DFT results

Within MACE-MPA-0 (machine-learned potential), an atomically thin sheet of ordered InSe0.5S0.5 (εyy = +4%, other strain components zero, y in-plane and ⊥ shortest lattice vector) is found to have a wavenumber of the lowest-lying optical phonon at the Brillouin zone centre (negative if imaginary) of 40.65 1/cm.
An atomically thin sheet of ordered AlTe0.5Se0.5 was studied in PBEsol+D3(BJ), where its wavenumber of the lowest-lying optical phonon at the Brillouin zone centre (negative if imaginary) equals 49.81 1/cm.